Computed values

[r2SCAN] Ti2Ni (space group I4/mmm) (remark: without LO-TO splitting): maximum zone-center phonon frequency (no LO-TO splitting) = 327 cm-1
[PBEsol] GaAu2Ba (space group #166): basal-plane resistivity scaling figure of merit (ρ0λ) = 10.41 10⁻¹⁶ Ω m², Poisson's ratio νH in the Hill approximation = 0.347, longitudinal sound velocity vl (polycrystalline) = 2.929 km/s, aggregate shear-wave velocity VS = 1.417 km/s, ΘD (elastic) = 162.4 K
[r2SCAN] Pd5Ag (space group P4/mmm): bulk resistivity at room temperature = 13 μΩ-cm
[MACE-MPA-0 (machine-learned potential)] MoNbV2 (space group #123): lowest q = 0 optical phonon frequency ν_opt (minus sign if imaginary) = 119.7 cm-1
[PBEsol] RbK2NaBr4 (space group P2/m), +1.5% biaxial strain in the (001) plane: atomic volume = 35 A^3/atom
[rev-vdW-DF2] Co5As (space group #65) (remark: doubtful: it includes the strain energy of another functional's geometry): formation energy = 0.0 eV/atom
[r²SCAN+rVV10] Pd3Sc2Ca (space group #123): N(E) within ~0.2 eV of EF = 0.575 states/eV per atom
[r2SCAN] CsYIn2Br6 (space group R3): average high-frequency dielectric constant = 3.468, direction-averaged n(0) = 1.862
[r²SCAN+D3(BJ)] CaHe2TiF6 (space group #225): atomic volume = 14 A^3/atom
[TM] Pb2MgSSe2 (space group #164): formation energy = -0.8 eV/atom
[HSE06] MgAs2 (space group #98): atomic volume = 24 A^3/atom
[LDA] Al4InN2P3 (space group #160): atomic volume = 17 A^3/atom
[PET-OMat-S (machine-learned potential)] beta-sodium disulfide, under biaxial strain of +2% in the (0001) plane: ΔE vs. the undeformed cell = 3.817 meV per atom, mean in-plane stress σ∥ (positive = tensile) = 1.302 GPa
[PBEsol] FrKF2 (space group R-3m): calculated Eg^dir = 5.187 eV
[r2SCAN] Ti6PdAs2 (space group P-62m): formation energy = -0.7 eV/atom
[HSE06] Pt3Co (space group #12), +3.6% equibiaxial strain in (001), other strain components zero: N(E) within ~0.2 eV of EF = 0.472 states/eV per atom, electron spin polarization in an energy window around EF = -38.43 %, maximum site-projected spin moment = 2.539 μB, ΔE vs. the undeformed cell = 53.05 meV per atom, mean in-plane stress σ∥ (positive = tensile) = 14.47 GPa [experiment: unstrained Pt3Co (L1_2 ordered, Pm-3m): ordered moment 1.64 μB (for Co, bulk, chemically ordered, polarized neutron scattering)]
[PBEsol] AlGa5InP7 (space group #160): C33 = 166.1 GPa, C44 = 41.37 GPa, Poisson's ratio νH in the Hill approximation = 0.257, Vickers hardness (empirical model) = 7.152 GPa, longitudinal sound velocity vl (polycrystalline) = 6.003 km/s, aggregate shear-wave velocity VS = 3.434 km/s
[HSE06] Al5P3As2 (space group #160), +2.4% equibiaxial strain in (0001), other strain components zero: calculated energy band gap = 2.2 eV
[PBEsol] SrBaAsBr (space group #160) (remark: doubtful): average high-frequency dielectric constant = 6.231, direction-averaged n(0) = 2.496
[r2SCAN] MgCO3 (space group P321), -2% uniaxial strain along [0001]: ⟨ε⊥⟩ = 0.358 %
[HSE06] PtNa2Se2 (space group #36): calculated energy band gap = 1.8 eV
[PET-OMat-S (machine-learned potential)] CuRbSe (space group #194): C44 = 13.38 GPa, Poisson's ratio νH in the Hill approximation = 0.256, longitudinal sound velocity vl (polycrystalline) = 3.547 km/s, aggregate shear-wave velocity VS = 2.032 km/s, ΘD (elastic) = 225.0 K
[AM05] VTaSi2As2 (space group #99): N(E) within ~0.2 eV of EF = 0.258 states/eV per atom
[PBEsol] LaN (space group P63/mmc): formation energy = -1.4 eV/atom [experiment: LaN (Fm-3m): formation enthalpy -71.5 kcal/mol, or -1.55 eV/atom (298 K)]